Calculated properties

HF-induced Al–O bond scission in Al(OH)2(H2O)-OSi(OH)3 (a cluster representing aluminum silicate) in water, 3 further explicit waters, etchant at 1 mol/L, a path on which the metal first binds the new group by DLPNO-CCSD(T)/CBS//B3LYP-D4 plus ωB97M-V/SMD solvation (remark: this method missed its lab check; includes the metal's uptake of water; the metal may hold too few waters; forms with a further bridge, which can be much lower, were left out) -> Gibbs free energy of the product complex relative to the separated reactants at 25 °C -22.3 kJ mol⁻¹